Q: What does r²SCAN+U and HSE06 give for triclinic SrMo₂(PO₄)₃ [No. 2]?
A: The highest polar longitudinal frequency is 1245 cm-1.

Q: What does r²SCAN give for β-LiAsSe₂?
A: The highest polar longitudinal frequency is 300 cm-1.

Q: What does r²SCAN and r²SCAN+rVV10 give for GeAsTe3 [P-31m]?
A: The highest polar longitudinal frequency is 235 cm-1.

Task: estimate the r²SCAN and HSE06 result for orthorhombic Li₂MnSnS₄ [No. 33].
Answer: highest polar longitudinal frequency 421 cm-1

Q: What does r²SCAN and r²SCAN+rVV10 give for orthorhombic MgMoTeO₆ [No. 18]?
A: The highest polar longitudinal frequency is 986 cm-1.

Task: estimate the r²SCAN result for triclinic BaCaLaSbO₆ [No. 2].
Answer: highest polar longitudinal frequency 715 cm-1

Q: What does r²SCAN+U and PBEsol+U give for rhombohedral MgCo₂F₆ [No. 146]?
A: The highest polar longitudinal frequency is 552 cm-1.

Task: estimate the r²SCAN result for orthorhombic NbO(PO₄) [No. 33].
Answer: highest polar longitudinal frequency 1234 cm-1

Task: estimate the r²SCAN and r²SCAN+rVV10 result for rhombohedral Na₃SmBr₆ [No. 148].
Answer: highest polar longitudinal frequency 214 cm-1

Task: estimate the r²SCAN and r²SCAN+rVV10 result for triclinic Pb₄O₂(SO₄)(OH)₂ [No. 2].
Answer: highest polar longitudinal frequency 3766 cm-1

Task: estimate the r²SCAN result for hexagonal La₂O₃ [No. 164].
Answer: highest polar longitudinal frequency 558 cm-1

Task: estimate the r²SCAN and r²SCAN+rVV10 result for tetragonal Ba₄BiAsO [No. 107].
Answer: highest polar longitudinal frequency 297 cm-1

Task: estimate the r²SCAN+U+rVV10 and HSE06 result for orthorhombic CoMnO₄ [No. 26].
Answer: highest polar longitudinal frequency 724 cm-1

Q: What does r²SCAN give for rhombohedral Ca₂NCl [No. 166]?
A: The highest polar longitudinal frequency is 519 cm-1.

Task: estimate the r²SCAN and HSE06 result for trigonal YPdTeO₆ [No. 163].
Answer: highest polar longitudinal frequency 709 cm-1

Task: estimate the r²SCAN result for alpha-Sr₂V₂O₇ [No. 2].
Answer: highest polar longitudinal frequency 970 cm-1

Q: What does r²SCAN give for Li2VO2(PO4) [Pna21]?
A: The highest polar longitudinal frequency is 1180 cm-1.

Task: estimate the r²SCAN result for Na3SbS3 [P213].
Answer: highest polar longitudinal frequency 355 cm-1

Q: What does r²SCAN give for double perovskite La₂MgTiO₆?
A: The highest polar longitudinal frequency is 682 cm-1.

In experiments on RbBr (Fm-3m), the zone-centre LO phonon is 127 cm⁻¹ (infrared reflectivity oscillator fit).
Q: What does r²SCAN and r²SCAN+rVV10 give for rock-salt RbBr [No. 225]?
A: The highest polar longitudinal frequency is 130 cm-1.

Q: What does r²SCAN give for trigonal AgWSbO₆ [No. 163]?
A: The highest polar longitudinal frequency is 688 cm-1.

Q: What does r²SCAN and HSE06 give for tetragonal CaRuO₄ [No. 141]?
A: The highest polar longitudinal frequency is 884 cm-1.

Q: What does r²SCAN+rVV10 and HSE06 give for monoclinic Cu₃(SeO₃)₂Cl₂ [No. 12]?
A: The highest polar longitudinal frequency is 837 cm-1.

Task: estimate the r²SCAN and r²SCAN+rVV10 result for monoclinic InTeCl [No. 14].
Answer: highest polar longitudinal frequency 317 cm-1

Q: What does r²SCAN+U and HSE06 give for MnW(PO4)2 [P21/m]?
A: The highest polar longitudinal frequency is 1294 cm-1.

Q: What does r²SCAN give for orthorhombic Er₂SiO₄S [No. 64]?
A: The highest polar longitudinal frequency is 1034 cm-1.

Q: What does r²SCAN and r²SCAN+rVV10 give for orthorhombic Rb₂CuTaS₄ [No. 70]?
A: The highest polar longitudinal frequency is 435 cm-1.

Q: What does r²SCAN give for VBO4 [I-4]?
A: The highest polar longitudinal frequency is 1129 cm-1.

Q: What does r²SCAN give for tetragonal Na₅Y₄Si₄O₁₆F [No. 82]?
A: The highest polar longitudinal frequency is 1037 cm-1.

Task: estimate the r²SCAN result for rhombohedral Sr₃SmRhO₆ [No. 167].
Answer: highest polar longitudinal frequency 585 cm-1

Q: What does r²SCAN+U and HSE06 give for orthorhombic ZnFeRhO₄ [No. 74]?
A: The highest polar longitudinal frequency is 653 cm-1.

Task: estimate the r²SCAN result for monoclinic Cu₂SiS₃ [No. 9].
Answer: highest polar longitudinal frequency 581 cm-1